{"compound": "pyrochlore Lu2Ti2O7", "space_group": "Fd-3m", "method": "an optimally tuned hybrid (PBE-based, with a spin-orbit correction)", "calculated excess of the least direct gap over the band gap, by the optimally tuned hybrid [eV]": 0.02}
{"compound": "In2TeSe2", "space_group": "I41md", "method": "DFT (r2SCAN)", "electronic permittivity by r2SCAN": 5.95}